amorphous oxide of In and Zn in the atomic ratio 1:5, O atom (bonded to 2 In and 1 Zn; 3.03 Å from the defect) at an O vacancy (charge 0; the missing O was bonded to 2 In and 2 Zn; nearest metals In at 1.2 Å, Zn at 2.0 Å, In at 2.5 Å, Zn at 2.7 Å and Zn at 3.6 Å) | DFT-r2SCAN (remark: not checked against measurements; a learned potential made the glass; with the core hole its sign may differ) | initial-state oxygen 1s core-electron binding energy minus its mean value in the film without defects -0.49 eV | initial-state O 1s core-level binding energy shift relative to the same atom in the defect-free structure -0.02 eV
α-cristobalite SiO2 (101) slab, Si-H coverage 4.9 nm⁻², etch step (*O)3SiH + HF(g) + H2O(g) → (*O)2SiHF + *OH + H2O(g) (HF breaking the Si-O back bond, with H2O as the proton's relay), simulation cell of 1.63 nm² | r2SCAN+rVV10 (remark: this method missed its lab check on barriers) | activation barrier relative to the adsorbed reactants 0.78 eV | E(TS) − E(separated reactants) -0.06 eV | transition-state energy relative to the adsorbed products 0.47 eV
Ca adatom on a free-standing 1T-TiS2 monolayer with a nearest-neighbour S divacancy across the layer, one vacancy in the top and one in the bottom face | r2SCAN+rVV10 (remark: this method missed its lab check; includes a lasting relaxation of the sheet; the empty opening is metastable) | −ΔE_ads at the most stable site, relative to the free atom 4.69 eV | adsorption energy at the most stable site relative to bulk Ca, negative if more stable than the bulk -2.45 eV | energy at the most stable site relative to an adatom on the pristine sheet 0.32 eV
splitting of chemisorbed AlH2(CH3) into adsorbed AlH(CH3) and a hydrogen adatom on Al-terminated Ni2Al3(10-11) | optB88-vdW//rev-vdW-DF2 (remark: this method puts whole depositions too far uphill) | energy change of the surface reaction, each species adsorbed on its own -0.06 eV
the aqueous cleavage of the Zr-N bond of ZrF3-NHZr(OH)3 (a cluster model of the oxidised surface of a nitride of Zr) by H2O2 (keeping its O-O bond), 3 further explicit waters, etchant at 1 mol/L, a path on which the metal first binds the new group | r2SCAN-D4/SMD//B3LYP-D4 (remark: this method missed its lab check; the change with temperature is unreliable; the metal has fewer neighbors than in many solids, so may react far more easily than its film; the metal may hold too few waters; ωB97M-V's barriers on metals are below measured ones; forms with a further bridge, which can be much lower, were left out) | per-bond log10 TST rate (rate in s⁻¹) for 1 M etchant at T = 80 °C 4.2
amorphous oxide of In and Ga in the atomic ratio 2:1, O atom (bonded to 3 In and 1 Ga; 3.58 Å from the defect) at an O vacancy (charge +2; the missing O was bonded to 1 In and 2 Ga; nearest metals Ga at 2.1 Å, Ga at 2.2 Å, In at 2.3 Å, Ga at 3.2 Å and In at 3.5 Å) | HSE06 on r2SCAN geometries (remark: such values missed their lab check; a learned potential made the glass) | oxygen-17 quadrupolar coupling C_Q -3.47 MHz
w-aluminum nitride, nearest-neighbor Be_Al–Ti_Al pair, charge +1, spin 1/2, about Cs symmetry, nucleus: Al with 4 N at 1.87 to 1.89 Å, 1.89 Å from the atom with the most spin | DD-PBE0 on HSE06 geometries | aluminum-27 nuclear quadrupole coupling eQV_zz/h 4.44 MHz | atomic spin population (Voronoi partitioning) -0.001 electrons
clean (110) surface of rutile-phase TiO2 following HBr adsorption to a coverage of 5.2 molecules/nm², removal of one surface atom as H2O(g), surface area of 1.15 nm² per cell | r2SCAN+rVV10 (remark: not checked against measurements; a rebuilt layer, which a real surface needn't reach; an upper bound; sensitive to the slab's thickness) | E_removal (easiest site found, any ligands from the surface) 1.15 eV
an O vacancy with added 2 H near the interface of orthorhombic Hf0.5Zr0.5O2(100) on amorphous SiO2, 0.6 Å into the amorphous SiO2 from interface 1 | DFT-r2SCAN (remark: one site in one model; includes a wider rearrangement of the stack; not checked against measurements) | binding energy (positive if bound) relative to 2 separate atoms of interstitial H 2.8 Å into the amorphous SiO2 (Fermi level at mid-gap of orthorhombic Hf0.5Zr0.5O2) -0.08 eV
amorphous oxide of Ga and Zn in the atomic ratio 1:2, O atom (bonded to 2 Ga and 1 Zn; 3.29 Å from the defect) at an O vacancy (charge 0; the missing O was bonded to 1 Ga and 3 Zn; nearest metals Zn at 1.4 Å, Ga at 1.7 Å, Zn at 2.5 Å, Zn at 2.7 Å and Zn at 2.8 Å) | DFT-r2SCAN (remark: not checked against measurements; a learned potential made the glass; with the core hole its sign may differ) | initial-state oxygen 1s core-electron binding energy minus its mean value in the film without defects 0.21 eV | initial-state O 1s core-level binding energy shift relative to the same atom in the defect-free structure -0.09 eV
amorphous oxide of In and Zn in the atomic ratio 1:1, O atom (bonded to 2 In and 1 Zn at 1.97 to 2.08 Å), pristine, quenched model 5 | LAK on r2SCAN geometries (remark: such values missed their lab check; a learned potential made the glass) | oxygen-17 quadrupolar coupling C_Q 2.46 MHz
Al(CH3)2Cl adsorbed on the Al-terminated Al3Ti(110) surface precovered with 17.1 Al atoms/nm², in-plane cell area 1.4 nm² | rev-vdW-DF2 | net charge of the adsorbed species by Bader analysis -0.27 e | change in surface work function after adsorption 0.10 eV | highest harmonic vibrational frequency of the adsorbate 2999 cm^-1
reaction SiCl4* → SiCl3* + Cl* on Si-terminated PtSi(011) (axes b < a < c) precovered with 5.7 Cl per nm², in-plane cell area 1.58 nm² | optB88-vdW//rev-vdW-DF2 (remark: the same calculation in rev-vdW-DF2 missed its lab check on clean surfaces' barriers; the barrier may be too high, as the path starts above the reactants' lowest state; the saddle has no imaginary mode on a rigid slab; the layer rearranges into a higher form than its reference, and a lower one may exist) | Ea,app (from the gas-phase reactant) 1.72 eV | change in apparent activation energy relative to the clean surface, both measured from the gas phase 1.68 eV
the reaction TiCpCl3(g) + 1/2 H2(g) + NH3(g) → TiN(s) + CpH(g) + 3 HCl(g) | RPBE//rev-vdW-DF2 (remark: this method missed its lab check, putting depositions too far uphill) | E_elec(products) − E_elec(reactants) 2.17 eV | free energy of reaction, ΔGr, at 200 °C and a partial pressure of 1 bar for each gas 1.01 eV | free energy of reaction, ΔGr, at 300 °C and a partial pressure of 1 bar for each gas 0.83 eV | free energy of reaction, ΔGr, at 400 °C and a partial pressure of 1 bar for each gas 0.64 eV
H-terminated Si(110) (apart from the reaction site), band of the Ge-Si stretch of SiH2 bonded to Cl and Ge (one mode per cell) at the reacting site before the step SiH2Cl* → SiH* + HCl(g) (at two bonded surface atoms (Ge-SiH2Cl and Ge-H)), in-plane cell area of 1.3 nm² | DFT-PBEsol (remark: not checked against measurements; less sure, as it couples to atoms that were held) | per-cell infrared absorption intensity for light polarized normal to the surface 0.1 km/mol
reaction Mo((CH3)3CN)2Cl2* → Mo((CH3)3CN)Cl2* + (CH3)3CN* on Mo(110) precovered with 5.7 CH3 per nm², in-plane cell area 1.75 nm² | harmonic transition-state theory on RPBE//rev-vdW-DF2 (remark: a ligand has nearly left the adsorbed molecule; the barrier may be too high, as the path starts above the reactants' lowest state; may be too fast, as any rise to the separated fragments isn't counted; the reactant is unbound in this method, so this means little) | log₁₀ of the forward rate constant kf (s⁻¹) at 200 °C -4.5 | log₁₀ of the forward rate constant kf (s⁻¹) at 300 °C -1.7 | log₁₀ of the forward rate constant kf (s⁻¹) at 400 °C 0.3
additional O atom in a-Ni50Zr50, mean over sampled cells, zero-point vibrations neglected | RPBE on rescaled r2SCAN geometries (remark: not checked against measurements; a site's energy may be too low, if the glass itself settled; a most stable site has a host atom moved to another place, and a lower one may have been missed; for H in metallic glasses such barriers are mostly above the measured ones; a learned potential made the glass) | Ea for diffusion 1.58 eV
amorphous oxide with a metal composition of In:Ga:Zn = 3:2:1, Ga atom (bonded to 5 O; 3.94 Å from the defect) at interstitial H (charge -1; as H on metal; nearest metals In at 1.8 Å, Ga at 1.9 Å, Ga at 2.3 Å, In at 2.6 Å and Ga at 3.7 Å) | LAK on r2SCAN geometries (remark: such values missed their lab check; a learned potential made the glass; usually not the lowest form at this charge; includes a lasting rearrangement of the glass; the sign means little, as η is near 1) | ⁷¹Ga quadrupolar coupling constant C_Q -10.8 MHz
reaction Sc(CH3)Cp2* → ScCp2* + CH3* on Al/Sc-terminated Al3Sc(111) | harmonic transition-state theory on rev-vdW-DF2 (remark: this method missed its lab check on barriers) | log10 of the backward rate constant in site⁻¹ s⁻¹ at 300 °C and unit coverages 9.2
diamond (carbon), nearest-neighbor Sn_C–C_i pair, charge -2, Cs symmetry, local vibrational mode: the highest of 6 found about its light atoms, mainly a stretch of C-C | PBEsol at r2SCAN's lattice (remark: the defect has a further local mode, which wasn't calculated) | harmonic wavenumber ν̃ 1841 cm^-1
AlSb in F-43m, Zr on Al's site, charge +1, no free-carrier scattering, 1e20 defects/cm³ | r2SCAN + T-matrix and Boltzmann transport (remark: this method missed its lab check on dopants that give free carriers; the defect's scattering is probably a little low) | thermal conductivity (lattice part, 200 K) 29.2 W/m-K | thermal conductivity (lattice part, 400 K) 18.1 W/m-K | thermal conductivity (lattice part, 600 K) 13.2 W/m-K
surface reaction MoOCl(a) → MoO(a) + Cl(a) on the Si termination of Mo3Si(110) in the presence of 14.8 preadsorbed Si atoms per nm², in-plane cell area 1.35 nm² | optB88-vdW//rev-vdW-DF2 (remark: the same calculation in rev-vdW-DF2 missed its lab check on clean surfaces' barriers; an adsorbed state may be short-lived; the layer has a lower arrangement that the search missed; the surface itself rearranges) | transition-state energy relative to the adsorbed reactant 0.47 eV
dissociation of adsorbed Al(C2H5)F into Al(C2H5)* and F* on Al-terminated ZrAl3(110) (D0₂₃ structure) | RPBE//rev-vdW-DF2 (remark: this method puts whole depositions too far uphill) | energy change of the surface reaction, each species adsorbed on its own 0.09 eV
Hf on Si's site near the interface of HfO2 on Si(001), 8.1 Å into the Si from interface 2, the lower (001) face of Si against HfO2, at a site bonded to 4 Si | TASK (remark: one site in one model; shallow levels aren't counted) | single stable charge state over the full range of EF in the Si gap 0.00 e
cubic yttrium oxide in Ia-3, cubic, nearest-neighbor Ca_Y–F_O pair, most stable configuration of each charge state | DD-r2SCAN (remark: not checked against measurements) | (+/0) level relative to the valence band maximum 1.08 eV | pressure coefficient of ε(+1/0) − EV -10 meV/GPa | ∂(E_CBM − ε(+1/0))/∂P 40 meV/GPa
zincblende gallium arsenide, nearest-neighbor Be_Ga–Sn_Ga pair, charge 0, Cs symmetry, local vibrational mode: the 3rd highest of 3 | RPBE at r2SCAN's lattice | harmonic frequency calculated in the 64-atom host supercell with one k-point 475 cm^-1
cadmium telluride (CdTe) in F-43m, cubic, strained along the (110) plane normal, no lateral cell relaxation | DFT-r2SCAN | frequency of the softest non-translational phonon mode in a small supercell under 12% tensile strain (negative values denote imaginary modes) 0.99 THz | frequency of the softest non-translational phonon mode in a small supercell under 15% tensile strain (negative values denote imaginary modes) 0.58 THz
hexagonal La2O3 in P-3m1, Hf on La's site next to Y on La's site, in its lowest form at each charge | DFT-HSE06 (remark: the supercell may bias an open shell's anisotropy; not checked against measurements) | change in defect formation energy at -1.5% volumetric strain under hydrostatic deformation, charge state 0 -53 meV | change in defect formation energy at +1.5% volumetric strain under hydrostatic deformation, charge state 0 22 meV | strain-induced shift in formation energy under -2% in-plane biaxial strain on (001), charge state q = 0 -412 meV | strain-induced shift in formation energy for the lowest-energy defect orientation, uniaxial stress along [100], -1% strain, q = 0 -64 meV | strain-induced shift in formation energy for the lowest-energy defect orientation, uniaxial stress along [100], +1% strain, q = 0 -20 meV
aqueous cleavage of the Si-Si bond of SiH(OSiH3)(SiH3)-SiH3 (a cluster model of silicon's native oxide) by acid hydrolysis with H3O⁺, microsolvated by 3 additional H2O, c(etchant) = 1 mol/L, direct path without an adduct | B3LYP-D4/C-PCM (remark: this method missed its lab check; probably too high, as the hydronium must stay beside the bond) | increase in Gibbs energy at 25 °C across the pair of points setting the barrier in ωB97M-V 179.3 kJ mol⁻¹
amorphous oxide of In and Zn in the atomic ratio 5:1, O atom (bonded to 3 In and 1 Zn at 2.10 to 2.18 Å), pristine, quenched model 7 | LAK on r2SCAN geometries (remark: such values missed their lab check; a learned potential made the glass) | oxygen-17 quadrupolar coupling C_Q -2.09 MHz
hydroxylated monoclinic HfO2(-111), with 2.3 terminal OH and 2.3 bridging OH per nm², O atom (in C8H10O2Ru; bonded to C) of the adsorbed product of the step Ru(dmbd)(CO)3 → Ru(dmbd)(CO)2* + CO (dmbd = 2,3-dimethylbutadiene), coverage 0.76 per nm² | PBEsol ΔSCF on r2SCAN+rVV10 geometries (remark: its lab check passed, but had no case like this; the product may have lower forms) | BE(O 1s) relative to E_vac of the surface prior to adsorption (single-line experimental calibration) 538.11 eV | O 1s CLS relative to the substrate component 2.76 eV
4H-silicon carbide, nearest-neighbor As_Si–Mg_Si pair, most stable configuration of each charge state | DFT-r2SCAN (remark: not checked against measurements) | relaxation volume in charge state 0 9.4 Å3 | biaxial strain coefficient of the formation energy, (001) plane, tensile strain positive, charge state q = 0 -231 meV/% | lowest slope of formation energy vs. tensile strain among defect orientations, uniaxial stress along [100], charge 0 -124 meV/% | dE_f/dε for uniaxial stress ∥ [100] (ε > 0 in tension, q = 0, max. over orientations) -61 meV/%